First-principles data

At the hybrid DFT (HSE06) level, HfSiO4 in C2 shows a calculated band gap of 6.30 eV. Experimentally, HfSiO4 (amorphous) has a band gap of 6.0 eV.
According to PBE0@PBE, rorisite (CaFCl) in P4/nmm, #129 (+3.6% equibiaxial strain in (100)) has a calculated band gap of 7.93 eV.
According to DFT-PBEsol, ScNbGe₄ (scandium niobium germanide) in F222, #22 has a calculated band gap of 0.00 eV.
At the DFT-PBE level, ordered Ta₀.₅Nb₀.₅W in Pm, #6 shows a calculated band gap of 0.00 eV.